DFT results

ordered Mg0.75Hg0.25S [Cmmm, #65], neutral Hg antisite on the S site (Hg_S) (next to 2 Hg and 4 Mg), 32 atoms per supercell, pure elements as reference; PET-OMAD-S (machine-learned potential); defect formation energy: 2.77 eV